DFT results

Task: estimate the r²SCAN result for the beryllium mercury tin arsenide BeHgSn2As4 (space group I-42m) (remark: without LO-TO splitting).
Answer: highest zone-center phonon 482 cm⁻¹

Task: estimate the GGA-PBEsol result for the chromium manganese cobalt silicide CrMnCoSi (space group F-43m) (remark: doubtful; without LO-TO splitting).
Answer: highest zone-center phonon 370 cm⁻¹